{"formula": "monoclinic K₃P₄F₃", "sg": "P2/m, No. 10", "xc": "r²SCAN+rVV10", "mass per unit volume [g cm⁻³]": 2.68, "E_coh [eV/atom]": 3.68}
{"formula": "orthorhombic TlCaI₃", "sg": "Cmcm, No. 63", "xc": "optB86b-vdW", "mass per unit volume [g cm⁻³]": 5.34, "energy above the convex hull of competing phases [meV per atom]": -1}
{"formula": "tetragonal TaNb₂O₃", "sg": "P4/mmm, No. 123", "xc": "r2SCAN meta-GGA", "mass per unit volume [g cm⁻³]": 9.20, "energy above the convex hull of competing phases [meV per atom]": 5, "E_coh [eV/atom]": 7.09, "density of states at the Fermi level [per eV per atom]": 0.32}
{"formula": "tetragonal Rb₅LiMoO₆", "sg": "P4̄m2, No. 115", "case": "non-spin-polarized", "xc": "r2SCAN meta-GGA", "mass per unit volume [g cm⁻³]": 3.16, "E_coh [eV/atom]": 3.85}
{"formula": "rhombohedral KLuTe₂", "sg": "R3̄m, No. 166", "xc": "r²SCAN+rVV10", "mass per unit volume [g cm⁻³]": 5.78, "energy above the convex hull of competing phases [meV per atom]": -154, "E_coh [eV/atom]": 4.20}
{"formula": "monoclinic Mo₂O₆·H₂O", "sg": "P2₁, No. 4", "xc": "r²SCAN+rVV10", "mass per unit volume [g cm⁻³]": 4.25, "energy above the convex hull of competing phases [meV per atom]": 23, "E_coh [eV/atom]": 5.12}
{"formula": "rhombohedral InGaS₃", "sg": "R3m, No. 160", "xc": "optB86b-vdW", "mass per unit volume [g cm⁻³]": 4.21, "energy above the convex hull of competing phases [meV per atom]": 17}
{"formula": "monoclinic K₄Al₃F₁₃", "sg": "C2/m, No. 12", "case": "non-spin-polarized", "xc": "r²SCAN+rVV10", "mass per unit volume [g cm⁻³]": 2.90, "E_coh [eV/atom]": 4.94}
{"formula": "trigonal LiPt₃Sn₂", "sg": "P3̄m1, No. 164", "xc": "r2SCAN meta-GGA", "mass per unit volume [g cm⁻³]": 13.57, "energy above the convex hull of competing phases [meV per atom]": 73, "E_coh [eV/atom]": 4.77, "density of states at the Fermi level [per eV per atom]": 0.25}
{"formula": "tetragonal BaGa₂Ge₂", "sg": "I4/mmm, No. 139", "xc": "DFT (PBE)", "mass per unit volume [g cm⁻³]": 5.81, "energy above the convex hull of competing phases [meV per atom]": 51, "E_coh [eV/atom]": 3.29, "density of states at the Fermi level [per eV per atom]": 0.41}
{"formula": "rock-salt SrS", "sg": "Fm-3m", "xc": "r2SCAN meta-GGA", "mass per unit volume [g cm⁻³]": 3.60, "energy above the convex hull of competing phases [meV per atom]": -381, "E_coh [eV/atom]": 4.84, "experimental value": "density = 3.7 g/cm³ (NaCl type), cohesive energy = 212 kcal/mol (0 K)"}
{"formula": "rhombohedral KCu₄As₂", "sg": "R3̄m, No. 166", "xc": "r2SCAN meta-GGA", "mass per unit volume [g cm⁻³]": 5.90, "energy above the convex hull of competing phases [meV per atom]": -15, "E_coh [eV/atom]": 3.39, "density of states at the Fermi level [per eV per atom]": 0.28}
{"formula": "orthorhombic YSeS", "sg": "Immm, No. 71", "xc": "r²SCAN+rVV10", "mass per unit volume [g cm⁻³]": 4.69, "energy above the convex hull of competing phases [meV per atom]": 11, "E_coh [eV/atom]": 5.33}
{"formula": "LuNiBN", "sg": "P4/nmm", "xc": "r2SCAN meta-GGA", "mass per unit volume [g cm⁻³]": 9.98, "energy above the convex hull of competing phases [meV per atom]": -10, "E_coh [eV/atom]": 6.21, "density of states at the Fermi level [per eV per atom]": 0.29}
{"formula": "monoclinic CsSbS₂", "sg": "C2/c, No. 15", "xc": "r2SCAN meta-GGA", "mass per unit volume [g cm⁻³]": 3.56, "energy above the convex hull of competing phases [meV per atom]": 10, "E_coh [eV/atom]": 3.16}
{"formula": "triclinic K₂PbO₂ (potassium plumbite)", "sg": "P1̄, No. 2", "xc": "r²SCAN+rVV10", "mass per unit volume [g cm⁻³]": 4.84, "energy above the convex hull of competing phases [meV per atom]": -8, "E_coh [eV/atom]": 3.57}